Compound; Symmetry; Case; Theory; Remark; Result
an O vacancy near the interface of ZrO2/SiO2 on Si(001); -; 0.4 Å into the amorphous SiO2 from interface 3, the second interface of SiO2 with ZrO2, at a site bonded to 1 Si + 2 Zr; DFT-HSE06; "one site in one model; not converged with the cell's size; this method missed its lab check"; disproportionation energy U_eff for 2 D^q → D^(q+1) + D^(q−1), q = +1 -1.69 eV
TiO2:In,Ta (rutile, 1 In_Ti + 1 Ta_Ti in 16 f.u.); -; energetically preferred among the configurations studied, no residual stress, space group No. 8 (Cm), a ≤ b (ideal rutile host axes), monodomain at 0 K with strain held fixed; DFT (LDA); "the same calculation in r2SCAN+rVV10 missed its lab check; the rutile cell can't hold a distortion that may lower it; functionals disagree on how polar it is; the cell is polar, so this may be a frozen ferroelectric's response; undoped rutile TiO2 comes out much too soft"; "large-signal εr (E ∥ b, ±1 MV/cm) 168; b-axis induced polarization at E = 1 MV/cm (stiffer bias polarity) 14.55 μC/cm2; energy storage density at 1 MV/cm along b, in the stiffer direction 6.35 J/cm³; field-induced polarization at 1 MV/cm along b in the softer sense 14.96 μC/cm2; ESD at 1 MV/cm along b (softer bias polarity) 6.61 J/cm³"
C; Fd-3m; Cr on C's site, net spin 2 μB at charge 0 and 1 μB at charge -1; DFT-r2SCAN; such values missed their lab check; "emission linewidth at 0 K for electron capture by the 0 charge state 0.12 eV; emission bandwidth at 0 K for hole capture by a center of charge -1 0.13 eV"
amorphous Ga-Zn oxide (Ga:Zn = 2:1); -; "O atom (bonded to 2 Ga and 1 Zn; 3.39 Å from the defect) at interstitial H (charge -1; as a hydroxyl; nearest metals Ga at 2.4 Å, Zn at 2.4 Å, Zn at 2.5 Å, Ga at 3.0 Å and Ga at 3.4 Å)"; LAK on r2SCAN geometries; "such values missed their lab check; a learned potential made the glass; metals trap two of the electrons; includes a lasting rearrangement of the glass"; NQCC C_Q for ¹⁷O 4.85 MHz
amorphous GaZnO_x (Ga/Zn = 1/2); -; "Zn atom (bonded to 4 O; 3.58 Å from the defect) at an O vacancy (charge +2; the missing O was bonded to 2 Ga and 1 Zn; nearest metals Zn at 2.8 Å, Ga at 2.9 Å, Ga at 3.0 Å, Zn at 3.0 Å and Ga at 3.3 Å)"; LAK on r2SCAN geometries; "such values missed their lab check; a learned potential made the glass; includes a lasting rearrangement of the glass"; electric quadrupole interaction constant C_Q(⁶⁷Zn) 30.2 MHz
amorphous In-Ga-Zn oxide (In:Ga:Zn = 5:1:6); -; "O atom (bonded to 2 In, 1 Ga and 1 Zn; to 3 In and 1 Ga without the defect; 2.76 Å from the defect) at an O vacancy holding one H (charge +1; as H on metal; the missing O was bonded to 2 In and 1 Ga; nearest metals Ga at 1.8 Å, In at 2.5 Å, In at 2.5 Å, Zn at 3.2 Å and In at 3.6 Å)"; DFT-r2SCAN; "such values missed their lab check; a learned potential made the glass"; "NQCC C_Q for ¹⁷O -4.17 MHz; electric field gradient asymmetry parameter 0.53"
(0001)-oriented wurtzite Al0.67Sc0.33N between shorted (110)-oriented molybdenum electrodes; -; 8 cation planes thick, ordered alloy with zigzag chains of the rarer cation, bcc Mo strained to fit the film, abrupt single-domain model, with Al in place of the metal of the electrode's first plane at its top interface, polarized away from the top interface; r2SCAN+rVV10; "the same calculation in HSE06 missed its lab check; an electrode reconstructed"; "electron barrier height for polarization directed away from the interface 0.74 eV; n-type SBH (polarization into the interface) 1.47 eV; p-type Schottky barrier with polarisation pointing away from the interface 2.68 eV; hole barrier Φh at the interface with positive bound polarization charge 1.94 eV"
RuH on the Al/Ru-terminated (110) surface of RuAl; -; -; rev-vdW-DF2; -; "minimum Ru(ads)-Ru(surf) bond distance 2.34 Å; shortest adsorbate-to-substrate Ru–Al bond distance 2.50 Å; Ru–H bond length in the adsorbate 1.64 Å"
elemental silicon; -; Se-Zn pair (Se_Si–Zn_Si), charge +1, spin 1/2, about Cs symmetry, nucleus: Si with 4 Si at 2.35 to 2.37 Å, 2.35 Å from the atom with the most spin, mean of 2 alike; DD-PBE0 on HSE06 geometries; probably depends on the cell's size; atomic spin population (Voronoi partitioning) 0.033 electrons
one additional Cl atom incorporated in an amorphous Ti42C17N41 matrix; -; ensemble average over cells, tunneling effects ignored; r2SCAN + harmonic transition-state theory; "not checked against measurements; the glass itself settled at a saddle, which makes this unsure; mostly host atoms move at a saddle, so the prefactor is poor; a site's energy may be too low, if the glass itself settled; a most stable site has a host atom moved to another place, and a lower one may have been missed; an unconverged hop may be higher; leaves out a cell with no converged saddle; for H in metallic glasses such barriers are mostly above the measured ones; a learned potential made the glass; may be off by several orders of magnitude"; "log10 of the diffusion coefficient in m²/s at 25 °C -85.5; log10 of the diffusion coefficient in m²/s at 100 °C -69.8; log10 of the diffusion coefficient in m²/s at 400 °C -41.9"
tantalum trialuminide; I4/mmm; C-vacancy pair (C_i–Vac_Al), Al(4d) vacancy, DO22 structure; DFT-r2SCAN; -; "relaxation volume in a 256-site supercell 5.7 Å3; nearest defect atom–Al distance 1.96 Å; offset of the C atom from the centre of the vacant lattice site 2.18 Å; Q_Bader(C), defect atom -2.76 e"
elementary step HCOOH* → COOH* + H* on N(CH3)2-covered Mo(110) with 4.5 preadsorbed N(CH3)2 per nm²; -; periodic surface cell of 1.12 square nanometres; optB88-vdW//rev-vdW-DF2; "the same calculation in rev-vdW-DF2 missed its lab check on clean surfaces' barriers; the layer rearranges into a higher form than its reference, and a lower one may exist"; "ETS − EIS, with the adsorbed reactant as initial state 0.35 eV; reverse barrier height, Eb,rev, from products at infinite separation on the surface 0.97 eV; ΔETS relative to the clean surface (gas-phase reference for both) 0.51 eV"
N_Si–H complex near the Si(001)/HfO2 interface; -; 2.1 Å deep in Si, interface 1, top HfO2/Si(001) interface; DFT-HSE06; "one site in one model; a metastable level; its depth differs with its charge; this method missed its lab check"; defect level (+2/+1) above EV of silicon 0.71 eV
amorphous InZnO_x (In/Zn = 1/2); -; In atom (bonded to 6 O at 2.15 to 2.28 Å), pristine structure from quench run 5; HSE06 on r2SCAN geometries; "such values missed their lab check, which had only other elements; a learned potential made the glass"; indium-115 quadrupolar coupling C_Q -58 MHz
isolated Ni adatom on Cu(100) under 3% biaxial compressive strain; -; -; transition-state theory on r2SCAN+rVV10; "not checked against measurements; the prefactor is assumed, and may be tenfold off"; "per-path rate constant for adatom exchange with a surface atom at 25 °C 1.1e-05 s⁻¹; per-path rate constant for adatom exchange with a surface atom at 100 °C 0.036 s⁻¹; per-path rate constant for adatom exchange with a surface atom at 250 °C 360 s⁻¹; per-path rate constant for adatom exchange with a surface atom at 400 °C 60000 s⁻¹"
AlSb; F-43m; recoiling Sb atom, bonded to 4 Al, 144-atom cell at 0 K, kicked about 3° off [111], 68° from pointing at a bonded neighbour, on a line that passes 2.3 Å from the Al atom 4.6 Å ahead, one trajectory after a recoil of 13.1 eV; HSE06 on r2SCAN geometries; not checked against measurements; stored defect energy after relaxation 6.97 eV
Ga atom dissolved interstitially in amorphous Ni60Nb40; -; atom relaxed after insertion at the largest voids, unweighted mean over sites; RPBE on r2SCAN geometries; "not checked against measurements; a learned potential made the glass"; "solution energy with bulk gallium as the reference state 0.02 eV; saddle-point energy of the lowest-barrier hop relative to bulk Ga 1.12 eV"
gaseous V(NtBu)Br3; -; name: tribromo(tert-butylimido)vanadium; binary-encounter-Bethe (BEB) theory on G0W0 levels//ωB97X-D3(BJ); not checked against measurements; "kiz (Maxwellian, Te = 2 eV) 8.1e-16 m³/s; kiz (Maxwellian, Te = 3 eV) 6.8e-15 m³/s; kiz (Maxwellian, Te = 5 eV) 4.4e-14 m³/s; kiz (Maxwellian, Te = 10 eV) 2.2e-13 m³/s"
monoclinic ZrO2; P21/c; F on O's site next to Hf on Zr's site, charge 0, spin 1/2, on the O site with 3 Zr at a mean 2.09 Å, about C1 symmetry, nucleus: Zr with 7 O at 2.04 to 2.28 Å, 3.37 Å from the atom with the most spin; DD-PBE0 on HSE06 geometries; "hardly checked against measurements for such a metal; the orbital term is left out, and may be large; the isotropic part lacks core polarization"; ⁹¹Zr dipolar hyperfine term T (A∥ = a_iso + 2T) -1.39 MHz
TaB2; P6/mmm; Rh on B's site; PBEsol on r2SCAN geometries; not checked against measurements; Rh impurity formation energy, referenced to bulk Rh and bulk B 1.40 eV
Pt2Al3; P-3m1; freestanding 0.63-nm-thick (01-12)-oriented thin film, thickness of 9 atomic planes; DFT-r2SCAN; -; "separation of atomic planes 1 and 2 from the top after relaxation 0.017 Å; separation of atomic planes 2 and 3 from the top after relaxation 0.213 Å; separation of atomic planes 3 and 4 from the top after relaxation 1.728 Å"
beta-gallium sesquioxide; -; Hf-Mg pair (Hf_Ga–Mg_Ga), charge +1, spin 1/2, on the Ga site with 6 O at a mean 2.00 Å and the Ga site with 6 O at a mean 2.00 Å, about C1 symmetry, nucleus: O with 2 Ga at 1.92 to 2.09 Å and 1 Mg at 2.12 Å, with the most spin; DD-PBE0 on HSE06 geometries; -; "isotropic hyperfine parameter a for ¹⁷O -54.1 MHz; ¹⁷O anisotropic hfi parameter (A∥ − a)/2 -131 MHz; quadrupolar coupling constant χ of oxygen-17 -14.3 MHz; atomic spin population (Voronoi partitioning) 0.885 electrons"
corundum (aluminum(III) oxide); -; Al-site Co (Co_Al), charge -2, spin 1, about C3 symmetry, nucleus: O with 3 Al at 1.78 to 1.90 Å and 1 Co at 2.18 Å, 2.18 Å from the atom with the most spin, mean of 3 alike; PBEsol on HSE06 geometries; -; "isotropic hyperfine parameter a for ¹⁷O -20.7 MHz; ¹⁷O anisotropic hfi parameter (A∥ − a)/2 -3.44 MHz; quadrupolar coupling constant χ of oxygen-17 2.28 MHz; atomic spin population (Voronoi partitioning) 0.033 electrons"
4H-SiC; P63mc; Ti on Si's site next to interstitial O, 4H polytype, charge +1, Cs symmetry, atom: the defect's O, with 1 C, 1 Si and 1 Ti as neighbours; DFT-r2SCAN; -; "largest principal self-force constant with all other atoms frozen 48.4 eV/Å²; self-force constant along the middle principal axis with the rest of the lattice frozen 21.5 eV/Å²; minimum principal value of the onsite force-constant tensor Φii (all other atoms clamped) 4.27 eV/Å²"
rock-salt MgO with 12 Be for Mg in 16 formula units; -; lowest arrangement found, stress-free, space group C2/m, pseudocubic axes a ≤ b ≤ c; PBEsol on r2SCAN+rVV10 geometries; "not checked against measurements; the rock-salt cell is probably only metastable; the structure is a saddle, not a minimum"; "average Born effective charge of Be along the a axis 2.15 e; avg. Be Born effective charge (BEC, bb component) 2.15 e; avg. Be Born effective charge (BEC, cc component) 1.98 e; average Born effective charge of Mg along the a axis 2.00 e; avg. Mg Born effective charge (BEC, bb component) 2.00 e; avg. Mg Born effective charge (BEC, cc component) 2.02 e"
aluminium nitride; -; Hf-vacancy pair (Hf_Al–Vac_Al), charge 0, spin 1, about Cs symmetry, nucleus: N with 3 Al at 1.87 to 1.89 Å, with the most spin, mean of 2 alike; DFT-HSE06; -; "a_iso(¹⁴N) 14.4 MHz; axial part b of the ¹⁴N hyperfine interaction (A∥ = a_iso + 2b) 18.9 MHz; ¹⁴N quadrupole coupling constant e²qQ/h 5.58 MHz; asymmetry parameter η 0.02; atomic spin population (Voronoi partitioning) 0.842 electrons; spin-up minus spin-down s occupation in the atom's PAW sphere 0.021 electrons"
zinc telluride; -; Au interstitial defect (Au_i); r2SCAN+rVV10; a lower state may be missing; "number of unpaired electrons (q = +1) 0.0; number of unpaired electrons (q = 0) 1; number of unpaired electrons (q = -1) 0.0"
α-cristobalite SiO2(101) surface with 4.9 single silanol groups/nm²; -; "reaction Y-O-H* + SiMe3(NMe2) → Y-O-SiMe3* + HNMe2 (next cycle's ligand exchange; following O-H* + YCp3 → O-Y(C5H5)2* + CpH and then O-Y(C5H5)2* + H2O → O-Y(C5H5)(OH)* + CpH and then O-Y(C5H5)(OH)* + H2O → O-Y(OH)2* + CpH; the grafted Y is bonded to three O and one OH of the surface), computational cell spanning 1.63 nm^2"; transition-state theory on rev-vdW-DF2//r2SCAN+rVV10; "r2SCAN+rVV10 missed its lab check on barriers; a barrierless path may exist; a surface group had already gained or lost an atom, unlike in the equation; the reference surface relaxed to a lower form; the starting fragment isn't quite the equation's"; "log10(k/s⁻¹) from the adsorbed state at 100 °C -6.5; log10(k/s⁻¹) from the adsorbed state at 200 °C -2.7; log10(k/s⁻¹) from the adsorbed state at 300 °C -0.2; log10(k/s⁻¹) from the adsorbed state at 400 °C 1.6"
second activated complex formed as HCl splits the indium–nitrogen bond of InCl2(H2O)-NHIn(OH)2(H2O) (a cluster mimicking InN) in aqueous solution; -; "3 further explicit waters, etchant at 1 mol/L, its parts already together, a path on which the metal first binds the new group; at this point: In-N breaks and 2 H transfers"; B3LYP-D4/C-PCM; -; "indium–nitrogen separation along the bond to the leaving group 2.982 Å; unsigned wavenumber of the imaginary mode 159 cm^-1"
amorphous Ga-Zn oxide (Ga:Zn = 5:1); -; "Zn atom (with a share of the trapped electrons; neighbours O at 2.05, 2.08 and 2.13 Å; nearest metal Ga at 2.60 Å; 1.84 Å from the defect) at an O vacancy (charge 0; the missing O was bonded to 2 Ga and 1 Zn; nearest metals Ga at 1.3 Å, Zn at 1.8 Å, Ga at 2.4 Å, Ga at 2.9 Å and Zn at 3.5 Å)"; r2SCAN ΔSCF; "not checked against measurements; a learned potential made the glass"; Zn 2p core-level binding energy shift relative to the Zn average in the defect-free film -0.17 eV
a-HfO2/1L-WS2 heterostructure; -; "O atom (bonded to 3 Hf at 2.01 to 2.28 Å; 2.4 Å from the defect's centre; 3.7 Å into the amorphous HfO2 from the interface) at an O vacancy (charge +2; 2.1 Å into the amorphous HfO2 from the interface) in a stack"; HSE06 ΔSCF on HSE06+D3(BJ) geometries; "atoms' shifts narrowly missed their lab check; one small model of the interface; includes a wider rearrangement of the stack"; O 1s core-electron binding energy shift (ΔCEBE), zeroed at the interior average of the amorphous HfO2 film without the defect 0.72 eV
amorphous InZnO_x (In/Zn = 1/1); -; 90 O atoms, pristine structure from quench run 6; DFT-r2SCAN; "not checked against measurements; a learned potential made the glass"; "initial-state ΔBE(O 1s), avg. of the 3 atoms bonded to 1 In + 2 Zn vs. avg. of all O -0.39 eV; initial-state ΔBE(O 1s), avg. of the 16 atoms bonded to 1 In + 3 Zn vs. avg. of all O 0.05 eV"